Calculated properties

- trigonal Al3GaN2P2 (P3m1), under biaxial strain of +4.5% in the (0001) plane: DFT (PBEsol) average volume per atom 16.1 Å³ per atom
- YSc6GaN8 (Cmmm): HSE06 hybrid DFT average volume per atom 11.5 Å³ per atom